r²SCAN+rVV10 predicts that AsH3 adsorbed on amorphous HfO2 with 6.7 F per nm² (coverage 0.84 per nm², intact) (remark: one small patch, and a learned potential made the glass; the surface is metastable, as it has a lower form; a bond of the surface opens) has a shortest bond from adsorbate As to surface Hf of 2.92 Å and a largest change in As-H bond length on adsorption of -0.018 Å.
HSE06 hybrid DFT gives a substitutional Br impurity at the O site in orthorhombic MoO3 (4c site, 1-fold coordinated by molybdenum, average site–Mo distance 1.67 Å) (remark: a lower state may be missing; the host's gap is unsure; this method missed its lab check) a transition level above valence band (+1/0) of 2.43 eV and a transition level below conduction band (+1/0) of 1.09 eV.
r2SCAN meta-GGA gives nickel substituting for silicon at the Σ5 (310)[001] symmetric tilt grain boundary in fluorite CoSi2 (solute on the Si site 2.0 Å away from the interface plane, boundary area of 0.89 nm² per solute atom) (remark: not checked against measurements) a segregation energy from a substitutional site in bulk CoSi2 (negative if bound) of -0.50 eV.
RPBE gives Sn diffusion along the coincidence interface of Rh(111) with Si-terminated 3C-SiC(111) (matched at 4:3 surface cells, rotated by 30°, SiC strained by 0.7% and 0.7%) (remark: the same calculation in r2SCAN missed its lab check; an idealized interface) an activation energy including any defect formation (along [-101]) of 2.73 eV, an activation energy including any defect formation (along [1-21]) of 2.73 eV, an activation energy in the easiest direction minus the bulk's of -0.43 eV and an activation energy in the easiest direction minus the bulk's, plus the segregation energy of -0.56 eV.
PBEsol at r²SCAN's lattice gives As on Si's site next to interstitial N in 4H-SiC [P63mc] (4H polytype, charge +1, C1 symmetry, local vibrational mode: the 3rd highest of 4) (remark: may lie within the host's longitudinal optical band) a harmonic wavenumber of 985 cm-1.
rev-vdW-DF2//r²SCAN+rVV10 gives AlN(10-10) with OH singly capping each uppermost Al and H singly capping each uppermost N, 2.2 OH per nm² of which are substituted by Br (0.93 nm² surface cell) (remark: the starting surface has a lower form) a shift of the vacuum level from the unmodified surface (against the potential deep in the slab) of 0.60 eV.
PBEsol ΔSCF on r²SCAN+rVV10 geometries gives a surface Ru atom (bonded to 9 Ru, and to Hf of the adsorbate; 0.1 Å below the adsorbate-free surface's top heavy atom) beside intact adsorbed Hf(OiPr)4 on adsorbate-free Ru (0001) facet (0.63 nm⁻² coverage) (remark: its lab check passed, but had no case like this) a core-level Ru 3d5/2 binding energy (from the Fermi level, calibrated to one measured line) of 279.49 eV and a core-level Ru 3d5/2 binding-energy shift (relative to the substrate's own line) of -0.50 eV.
PBEsol on r²SCAN geometries predicts that K migration by the vacancy mechanism in AuAl2 [Fm-3m] (on Al's site, paired with a vacancy of Al) (remark: not checked against measurements; activation energies built on it missed their lab check) has a migration barrier (in all three dimensions) of 1.16 eV.
DD-PBE0 on HSE06 geometries gives a H interstitial adjacent to a H interstitial in rutile (TiO2) (charge 0, spin 1, about C1 symmetry, nucleus: Ti with 6 O at 1.99 to 2.04 Å, 7.49 Å from the atom with the most spin) (remark: hardly checked against measurements for such a metal; the orbital term is left out, and may be large) an axial ⁴⁷Ti hyperfine coupling b (A∥ = a + 2b) of 5.20 MHz.
harmonic transition-state theory on RPBE//rev-vdW-DF2 predicts that the reaction HCOOH* → HCO* + OH* on Mo(110) precovered with 1.1 PhMe per nm² (surface cell area 1.75 nm²) has a log10 of the forward rate constant in s⁻¹ (200 °C) of 10.1, a log10 of the forward rate constant in s⁻¹ (300 °C) of 10.7, a log10 of the forward rate constant in s⁻¹ (400 °C) of 11.1 and a log10 of the backward rate constant in s⁻¹ (300 °C, per site at unit coverages) of -2.3.
r²SCAN+rVV10 predicts that the reaction Si-H + HBr → Si-Br + H2 of one molecule with one Si-H bond in silicon-rich hydrogenated amorphous silicon nitride (SiN:H) with 13% H (modelled as Si52N56H16) (at one 1.48 Å bond picked as typical, with the attacked Si bonded to 1 H, 2 N and 1 Si, and the leaving H to 1 Si, at the transition state) (remark: the glass is a bond-switching model; the highest of 3 saddles; a higher saddle may lie on the way) has a Bader charge of the attacked Si of 1.74 e, a Bader charge of the leaving H of 0.05 e, a Bader charge of the molecule's Br of -0.67 e and a Bader charge of the transferred H of -0.12 e.
r²SCAN+rVV10 gives the reaction Si-H* + InMe3 → Si-InMe2* + CH4 (ligand exchange on a hydrogen-ended surface) on (110) face of silicon with one hydrogen atom chemisorbed on every outermost atom (1.25 nm² supercell) a length of the new In-Si bond in the product of 2.62 Å.